Simulation summary

## tetragonal Sn2CSi (P-4m2, no. 115), Bi incorporated on the Sn sublattice, 1 in every 16 substituted
r²SCAN results
energy of substitution: 1.15 eV

## trigonal Nb2WCN2 (P3m1, no. 156), (11-20) facet, slab thickness = 7.4 Å
r²SCAN results
electronic DOS in a window of about ±0.2 eV centered on the Fermi energy: 0.499 states/eV per atom

## monoclinic In2O3 (C2/m, no. 12), (110) facet, slab thickness = 12.7 Å
PBE+D4 results
remark: doubtful: it includes the strain energy of another functional's geometry
γ_surf: 1.48 J m⁻²

## claudetite (As2O3), freestanding sheet, 1 monolayer
PBE+D3(BJ) results
CBM depth below vacuum: 1.87 eV

## hexagonal BN (P-6m2, no. 187), freestanding sheet, 1 monolayer
DFT-LDA results
formation energy per atom: -1.48 eV per atom

## Y2TaNbO8 (C2), neutral Nb-on-Y antisite (site 2 of 2), 24-atom cell
RPBE results
total spin magnetic moment of the cell: 2 Bohr magnetons
largest atomic spin magnetic moment: 0.973 Bohr magnetons

## trigonal ordered In0.5Al0.5P (P3m1, no. 156), neutral Al vacancy, periodic cell with 36 atoms
B3LYP results
theoretical width of the largest electronic gap close to EF: 1.584 eV
theoretical HOMO-LUMO gap: 0.490 eV
largest atomic spin magnetic moment: 0.124 Bohr magnetons
experimental value: In0.5Al0.5P (alloy, F-43m): smallest direct gap = 2.61 eV (film, 6e+17 carriers per cm³, p-type cladding layer in laser structure, photoreflectance)

## orthorhombic GaS (Pnnm, no. 58)
WC results
remark: doubtful: it includes the strain energy of another functional's geometry
formation energy per atom: -0.60 eV per atom
experimental value: GaS (P63/mmc): formation enthalpy = -194.1 kJ/mol (298 K)